DFT results

Q: What does PBE+D3(BJ) give for a sheet of Bi2BrI2Cl3 (remark: doubtful: it includes the strain energy of another functional's geometry)?
A: The alloy formation energy referenced to the corresponding Bi₂BrI₅ and Bi₂BrCl₅ sheets is 6.573 meV per atom.